Calculations on Si–O bond cleavage in Si(OH)2F-OSiH3 (a cluster model of SiO2) by HF in aqueous solution (2 extra explicit H2O, [etchant] = 1 M, associative pathway) with ωB97M-V/SMD//B3LYP-D4 (remark: this method missed its lab check) yield an electronic energy of the pre-reaction complex with respect to the separated reactants of -38.8 kJ mol⁻¹, an electronic energy change from the isolated reactants to the first TS (silicon–fluorine bond formation and 2 hydrogen transfers) of -18.0 kJ mol⁻¹, an electronic energy of INT1 (adduct) relative to the isolated reactants of -42.1 kJ mol⁻¹, an electronic energy ΔE of the second TS (transfer of H) measured from the separated reactants of -28.6 kJ mol⁻¹, a ΔEel(separated reactants → adduct IM2) of -33.7 kJ mol⁻¹ and a ΔEel of the Si–O bond-breaking transition state TS3 vs. separated reactants of -28.4 kJ mol⁻¹.
Calculations on a surface Ta atom (bonded to 5 N, and to S of the adsorbate; 0.6 Å below the adsorbate-free surface's top heavy atom) beside intact adsorbed MeSH on clean c-TaN(100) with a distorted structure (adsorbed at an areal density of 0.65/nm²) with PBEsol ΔSCF on r²SCAN+rVV10 geometries (remark: its lab check passed, but had no case like this; the thin slab distorts; the surface is metastable, as it has a lower form; the slab is probably too thin, so it may be 0.4 eV off) yield a Ta 4f7/2 BE shift from the substrate signal of -0.17 eV.
With rev-vdW-DF2, we obtain for a bilayer of GaSe-type GaInS2 (S-In-Ga-S from the bottom) on SnS2 in AbC BccB stacking (sites lettered from the bottom, anions in capitals, strained to a common lattice) (remark: not checked against measurements) an energy relative to AbC AbbA stacking of 1.55 meV per unit cell, an interlayer separation measured between the facing planes of atoms of 3.001 Å, a ΔV (top vacuum − bottom vacuum) of 394.0 mV, a rigid-layer shear mode frequency of 16.5 cm^-1 and a layer-breathing mode (LBM) frequency for rigid layers of 31.1 cm^-1.
With LC-ωPBE-D3(BJ)/SMD//B3LYP-D4, we obtain for the SiH(SiH3)F-H + CH3COOOH reaction (Si-H oxidation in water, cluster model of Si) (stepwise oxidation mechanism, 3 additional explicit waters, etchant concentration 1 mol/L) (remark: this method missed its lab check; the change with temperature is unreliable) a log10 of the Eyring rate constant per bond (s⁻¹) at 80 °C and 1 M etchant of -3.3.
Calculations on Y on Hf's site next to Zr on Hf's site in HfO2 (Pca21) (charge +1, spin 1, about C1 symmetry, nucleus: Zr with 7 O at 2.03 to 2.26 Å, part of the defect, 4.37 Å from the atom with the most spin) with PBEsol on HSE06 geometries (remark: the electron may be partly the host's own; the isotropic part lacks core polarization) yield a b(⁹¹Zr) (axial hf coupling, A∥ = a + 2b) of 0.11 MHz.
Calculations on an O atom (bonded to 4 In; 3.23 Å from the defect) at an O vacancy holding two H (charge +2; as one H on metal and a hydroxyl; the missing O was bonded to 1 Ga and 2 Zn; nearest metals Ga at 1.9 Å, Zn at 2.0 Å, Zn at 2.5 Å, Ga at 3.3 Å and Zn at 3.4 Å) in amorphous In-Ga-Zn-O (In:Ga:Zn = 1:1:2) with r2SCAN (remark: not checked against measurements; a learned potential made the glass; without the cell's charged background, about 0.2 eV higher per unit of positive charge; with the core hole its sign may differ) yield an initial-state O 1s core-level shift (CLS) from the mean O binding energy in the defect-free film of -0.35 eV and an O 1s binding energy shift in the initial-state approximation, relative to the same atom without the defect of 0.15 eV.
Calculations on an O atom (bonded to 2 In, 1 Ga and 1 Zn at 2.00 to 2.19 Å) in amorphous In-Ga-Zn-O (In:Ga:Zn = 1:2:1) (no defects, quench #8) with r2SCAN (remark: such values missed their lab check; a learned potential made the glass) yield a ¹⁷O quadrupole coupling constant (C_Q) of 1.76 MHz and a quadrupole asymmetry parameter η of 0.79.
Calculations on the reaction Co(acac)2(g) + 0.6735 SiH(CH3)3(g) → Co(s) + 0.6735 Si(CH3)3(OC(CH3)(CHC(CH3)(O)))(g) + 0.9388 CHCCHCO(g) + 6/7 CO2(g) + 2.02 CH4(g) (acac: acetylacetonate) with r²SCAN+rVV10//rev-vdW-DF2 (remark: this method missed its lab check, putting depositions too far uphill) yield a reaction energy without zero-point or thermal corrections of 2.38 eV, a reaction free energy at 200 °C with each gas at 1 bar of -0.07 eV, a reaction free energy at 300 °C with each gas at 1 bar of -0.54 eV and a reaction free energy at 400 °C with each gas at 1 bar of -1.00 eV.
Calculations on gaseous Rh(C5Me5)(CO)2 (name: dicarbonyl(pentamethylcyclopentadienyl)rhodium) with G0W0@ωB97X-D3(BJ)//ωB97X-D3(BJ) (remark: not checked against measurements) yield an ionisation energy of occupied level 25, counted from the highest, degenerate levels grouped of 23.1 eV, an ionisation energy of occupied level 26, counted from the highest, degenerate levels grouped of 24.5 eV, an ionisation energy of occupied level 27, counted from the highest, degenerate levels grouped of 27.2 eV and an ionisation energy of occupied level 28, counted from the highest, degenerate levels grouped of 34.0 eV.
With HSE06 (partly with r²SCAN force constants) + T-matrix, we obtain for Au incorporated on the Si sublattice in 4H-carborundum (P6_3mc) (4H, Si(h) site, neutral charge state, 3 unpaired electrons) (remark: not checked against measurements; leaves out scattering by the defect's spin or reorientation; from a small supercell, whose images affect the defect strongly) a lowest-lying phonon scattering resonance frequency, phase-shift derived, sharp or broad of 2.9 THz.
Calculations on the reaction hfac* → CHC(CF3)O* + CF3CO* on Rh(100) (hfac: hexafluoroacetylacetonate) with r²SCAN+rVV10//rev-vdW-DF2 (remark: the same calculation in rev-vdW-DF2 missed its lab check) yield a reaction barrier measured from the adsorbed reactant of 0.58 eV.
Calculations on the etch step *Zn + *OH + HI(g) → *Zn-I + H2O(g) (HI turning OH into H2O) on hydroxylated wurtzite ZnO(10-10), with 3.0 terminal OH, 3.0 bridging OH and 3.0 H2O per nm² (1.34 nm² cell) with RPBE//r²SCAN+rVV10 (remark: not checked against measurements) yield an E_ads of the reactant (negative if bound) of 0.24 eV, an E_rxn (non-interacting products minus non-interacting reactants) of -0.91 eV, a reaction energy ΔEr (free reactants to adsorbed products, desorption excluded) of -0.41 eV and a desorption energy E_des of the volatile product of -0.50 eV.
With RPBE on r²SCAN geometries, we obtain for the recoil ejection of Cl from the surface of hydrogen-terminated silicon (110) surface (one H per topmost atom) after uptake of 0.8 HCl per square nanometer (Cl recoil perpendicular to and away from the surface, site 0.85 Å below the outermost atom, 1 Cl–Si surface bond, cell area 1.25 nm², 0 K) (remark: the same calculation in r2SCAN missed its lab check on differences between elements' cohesive energies) a vertical dissociation energy for removing a neutral chlorine atom at fixed geometry of 3.79 eV.
Calculations on the gas-phase reaction MoH2Cp2 + SiH(NH2)3 → MoH3Cp + Si(NH2)3(cyclo[CHCHCHCHCH]) (second reactant: a molecular model of a hydride on nitride; surface modeled: silicon nitride) with transition-state theory with Eckart tunneling on ωB97M-V//ωB97X-D3(BJ) (remark: not checked against measurements; another of the model's groups binds in the highest saddle, which may lie too low; needs a change of spin, so may be far slower) yield a log10 of the per-collision reaction probability for the singlet pathway at 100 °C in the high-pressure limit of -38.1, a log10 of the per-collision reaction probability for the singlet pathway at 200 °C in the high-pressure limit of -30.2, a log10 of the per-collision reaction probability for the singlet pathway at 300 °C in the high-pressure limit of -26.0 and a log10 of the per-collision reaction probability for the singlet pathway at 400 °C in the high-pressure limit of -23.1.
With r²SCAN on r²SCAN+rVV10 geometries, we obtain for an O atom (in C5H5MgO3; bonded to 2 O) of the adsorbed product of the step O-Mg(C5H5)* + O3 → O-Mg(C5H5O3)* (earlier: MgCp2 binds at O-H and loses Cp as CpH) on OH-terminated MgO(111) with a bridging OH density of 13.1 nm⁻² (adsorbed at an areal density of 1.09/nm²) (remark: the product may have lower forms; less sure, as electrons probably drifted into a level that the hole pulls down) an atoms-in-molecules (AIM) charge on O with the core vacancy present and its charge counted of 0.00 e and a number of electrons gained by the adsorbate on core-hole formation from Bader analysis, which overestimates the charge transfer of 0.11.
With r2SCAN, we obtain for an O atom (bonded to 2 In and 1 Ga at 1.81 to 2.17 Å) in a-In-Ga-O (cation ratio In:Ga = 1:1) (no defects, quench #6) (remark: such values missed their lab check; a learned potential made the glass) a ¹⁷O quadrupole coupling constant (C_Q) of 4.66 MHz and a quadrupole asymmetry parameter η of 0.71.